wolframite-type MnMoO4 was studied in r2SCAN+U, where its rigidity modulus equals 38 GPa and its elastic modulus equals 105 GPa. Within r2SCAN meta-GGA, silver chromium fluoride (AgCrF5) (C2/c) is found to have a maximum local magnetic moment of 2.15 μ_B, a saturation magnetization of 0.25 T and an energy by which FM order is favored over the best competing order of 1.6 meV per magnetic atom. thallium gold selenide (TlAuSe2) (P21/c) was studied in r2SCAN+rVV10, where its formation energy equals -0.22 eV per atom. Within DFT (PBE), BeP2N4 (I-42d) is found to have a rigidity modulus of 168.4 GPa and an elastic modulus of 409 GPa. lanthanum chromium molybdenum oxide (LaCrMoO6) (C2/c) was studied in r2SCAN+U, where its formation energy equals -2.60 eV per atom. VCrNi4 (Pmmm) was studied in r2SCAN meta-GGA, where its formation energy equals -0.11 eV per atom. Within r2SCAN+rVV10, lithium vanadium iodide (Li2VI4) (Cmmm) is found to have a ρ of 4.65 g/cc, an energy above the lowest-energy combination of other phases of 5 meV/atom and a cohesion energy of 3.14 eV per atom. cesium lead gadolinium sulfide (CsPbGdS4) (P21) was studied in r2SCAN+rVV10, where its compression modulus equals 24 GPa. titanium palladium arsenide (TiPdAs) (P-62m) was studied in r2SCAN+rVV10, where its V/N equals 15.7 Å³/atom. KV4O2F5 (Pmm2) was studied in r2SCAN+U, where its ρ equals 4.15 g/cc and its energy above the lowest-energy combination of other phases equals 101 meV/atom. VCrGeC (P63mc) (NM calculation) was studied in r2SCAN meta-GGA, where its ρ equals 6.87 g/cc, its cohesion energy equals 5.14 eV per atom and its electronic DOS g(E_F) equals 0.814 per eV per atom. Within HSE06 hybrid DFT, AgAl3Te5 (P21) is found to have a computed band gap of 2.29 eV. Ti2NbRu intermetallic (P4/mmm) was studied in r2SCAN meta-GGA, where its formation energy equals -0.40 eV per atom. Na2Co5O10 (C2/m) was studied in r2SCAN+U, where its computed band gap equals 1.54 eV. lanthanum nitride (LaN) (Cmcm) was studied in DFT (PBE), where its ρ equals 6.14 g/cc, its energy above the lowest-energy combination of other phases equals 131 meV/atom and its cohesion energy equals 5.91 eV per atom. In the lab, LaN (Fm-3m) shows a density of 6.73 g/cm³ and a cohesive energy of 1205 kJ/mol (heats of formation). CuSiO3 (Pmma) was studied in r2SCAN+D4, where its formation energy equals -2.09 eV per atom. Within r2SCAN meta-GGA, BaScCo4P4 (P4/mmm) is found to have a V/N of 15.2 Å³/atom. zinc aluminum telluride (ZnAl2Te4) (Pc) was studied in r2SCAN+rVV10, where its computed band gap equals 2.05 eV. NaBO2 (P21/c) was studied in r2SCAN+rVV10, where its compression modulus equals 68 GPa. strontium gallium ruthenium oxide (Sr2GaRuO6) (P4/mmm) was studied in r2SCAN meta-GGA, where its V/N equals 11.9 Å³/atom. Within DFT (PBE), Ca2Pb intermetallic (Pnma) is found to have a ρ of 4.81 g/cc, an energy above the lowest-energy combination of other phases of -78 meV/atom, a cohesion energy of 2.81 eV per atom and an electronic DOS g(E_F) of 0.04 per eV per atom. Ba3SrNb2O9 (P63/m) was studied in r2SCAN meta-GGA, where its driving force (−ΔE) for reaction with solid Si equals 1.65 eV per Si atom and its relative mass increase Δm/m_0 for the first Si uptake step equals 7.1 %. Within DD-r2SCANH, LiPO3 (Aem2) is found to have a computed band gap of 10.29 eV. Within r2SCAN meta-GGA, TlYF6 (Amm2) is found to have a V/N of 11.9 Å³/atom.